Calculated properties

Within optB86b-vdW on r2SCAN geometries, Au diffusion via vacancies in molybdenum monocarbide [P$\bar{6}$m2] (replacing carbon, with a carbon-site vacancy as its partner) (remark: not checked against measurements; an upper bound; activation energies built on it missed their lab check) is found to have a migration energy in the (001) plane of 3.03 eV, an upper bound on the migration barrier for three-dimensional diffusion of 4.27 eV and a highest saddle-point energy for solute jumps, relative to the most stable solute–vacancy pair of 1.90 eV.
diffusion of the pair of substitutional Mg and a vacancy on Al sites along the Σ5 (210)[001] symmetric tilt grain boundary in L12 Al3Sc was studied in r²SCAN (remark: not checked against measurements), where its ΔE$_m$ ([001]) equals 0.96 eV, its ΔE$_m$ ([1$\bar{2}$0]) equals 1.12 eV, its lowest activation energy for migration along the boundary minus that in the bulk equals -0.14 eV and its migration barrier in the easiest direction minus the bulk's, plus the segregation energy equals -1.22 eV.
In diffusion via vacancies in hafnium mononitride [Fm$\bar{3}$m] (replacing nitrogen, with a nitrogen-site vacancy as its partner) was studied in r²SCAN (remark: not checked against measurements; activation energies built on it missed their lab check), where its E$_m$ (3D) equals 3.12 eV and its highest saddle-point energy for solute jumps, relative to the most stable solute–vacancy pair equals 2.59 eV.
Within r²SCAN, v$_{\mathrm{Si}}$ migration in niobium disilicide [P6$_2$22] (host-atom diffusion) (remark: not checked against measurements; activation energies built on it missed their lab check) is found to have a migration energy in the (001) plane of 0.65 eV and an upper bound on the migration barrier for three-dimensional diffusion of 0.86 eV.
Within RPBE on r2SCAN geometries, Os diffusion via vacancies in tantalum metal [Im$\bar{3}$m] (replacing tantalum, with a tantalum-site vacancy as its partner) (remark: not checked against measurements) is found to have an E$_m$ (3D) of 2.07 eV, a highest saddle-point energy for solute jumps, relative to the most stable solute–vacancy pair of 2.07 eV and an impurity–vacancy binding energy (positive if attractive) of 0.28 eV.
Within r²SCAN, Cl migration by the vacancy mechanism in rhombohedral LaAlO3 [R-3c] (path: the lowest for long-range travel, on O's site, paired with a vacancy of O, charge +3) (remark: the pair may not be bound; an unconfirmed saddle; not checked against measurements) is found to have a migration barrier of 1.05 eV.
Co interstitial migration in hafnium monocarbide [Fm$\bar{3}$m] was studied in r²SCAN (remark: not checked against measurements), where its E$_m$ (3D) equals 0.99 eV and its solution energy at the highest saddle point, relative to bulk Co equals 6.80 eV.
Within PBEsol, In migration by the interstitial mechanism in BN [F-43m] (path: the lowest for long-range travel, charge +1) (remark: not checked against measurements) is found to have a migration barrier of 5.99 eV, a migration volume (positive if pressure raises the barrier) of 0.6 Å³, a dE_m/dε for in-plane biaxial strain, (001) plane (ε > 0 in tension, min. over orientations) of -52 meV/%, a dE_m/dε for in-plane biaxial strain, (001) plane (ε > 0 in tension, max. over orientations) of 32 meV/%, a smallest signed change in migration barrier per unit tensile strain over all orientations, uniaxial stress along [110] of -183 meV/% and an upper limit over orientations of the slope of hopping barrier versus tensile strain, uniaxial loading along [110] of 215 meV/%.
diffusion of the pair of substitutional Cl and a vacancy on Si sites along the coincidence interface of tetragonal MoSi2(110) with Ti-terminated TiN(111) (commensurate 4:9 interface supercell, rotated 0.1°, TiN strained 0.9%/0.6%) was studied in PBEsol (remark: the same calculation in r2SCAN missed its lab check; an idealized interface), where its ΔE$_m$ ([$\bar{1}$11]) equals 3.57 eV, its in-plane diffusion barrier ⊥ [$\bar{1}$11] equals 3.57 eV, its lowest activation energy for migration along the boundary minus that in the bulk equals 2.17 eV and its migration barrier in the easiest direction minus the bulk's, plus the segregation energy equals -0.15 eV.
Mo diffusion via vacancies in trinickel silicide [Pm$\bar{3}$m] (replacing nickel, with a nickel-site vacancy as its partner) was studied in optB86b-vdW on r2SCAN geometries (remark: not checked against measurements; an upper bound; activation energies built on it missed their lab check), where its E$_m$ (3D) equals 0.97 eV and its highest saddle-point energy for solute jumps, relative to the most stable solute–vacancy pair equals 0.59 eV.
Within r²SCAN, Ni interstitial migration in cubic calcium fluoride (path: the lowest for long-range travel, charge 0) (remark: not checked against measurements) is found to have a migration barrier of 0.60 eV, a migration volume (positive if pressure raises the barrier) of -9.1 Å³, a dE_m/dε for in-plane biaxial strain, (001) plane (ε > 0 in tension, min. over orientations) of 51 meV/%, a dE_m/dε for in-plane biaxial strain, (001) plane (ε > 0 in tension, max. over orientations) of 118 meV/%, a smallest signed change in migration barrier per unit tensile strain over all orientations, uniaxial stress along [110] of 14 meV/% and an upper limit over orientations of the slope of hopping barrier versus tensile strain, uniaxial loading along [110] of 48 meV/%.
Au diffusion via vacancies in N$_3$Nb$_4$ [I4/mmm] (replacing niobium, with a niobium-site vacancy as its partner) was studied in RPBE on r2SCAN geometries (remark: not checked against measurements; activation energies built on it missed their lab check), where its migration energy in the (001) plane equals 3.73 eV, its upper bound on the migration barrier for three-dimensional diffusion equals 4.40 eV and its highest saddle-point energy for solute jumps, relative to the most stable solute–vacancy pair equals 2.01 eV.
Within RPBE, diffusion of the pair of substitutional Zr and a vacancy on Si sites along the (112)[1-10] symmetric tilt grain boundary in C11b WSi2 (remark: not checked against measurements) is found to have a ΔE$_m$ ([1$\bar{1}$0]) of 4.01 eV, a ΔE$_m$ ([11$\bar{1}$]) of 4.74 eV, a lowest activation energy for migration along the boundary minus that in the bulk of 2.36 eV and a migration barrier in the easiest direction minus the bulk's, plus the segregation energy of -0.50 eV.
diffusion of the pair of substitutional Ru and a vacancy on Al sites in bulk CsCl-type IrAl was studied in PBEsol (remark: not checked against measurements), where its migration energy equals 3.77 eV.
Within RPBE, diffusion of the pair of substitutional Mn and a vacancy on Ni sites along the Σ5 (310)[001] symmetric tilt grain boundary in CsCl-type NiAl (remark: not checked against measurements; a lower path may exist) is found to have a ΔE$_m$ ([001]) of 1.59 eV, a ΔE$_m$ ([1$\bar{3}$0]) of 3.44 eV, a lowest activation energy for migration along the boundary minus that in the bulk of -0.81 eV and a migration barrier in the easiest direction minus the bulk's, plus the segregation energy of -1.58 eV.
Within PBEsol on r2SCAN geometries, W interstitial migration in N$_3$Ta$_4$ [I4/mmm] (vacancy-ordered B1 superstructure) (remark: not checked against measurements) is found to have a migration energy in the (001) plane of 2.58 eV, an E$_m$ (3D) of 3.06 eV and a solution energy at the highest saddle point, relative to bulk W of 11.57 eV.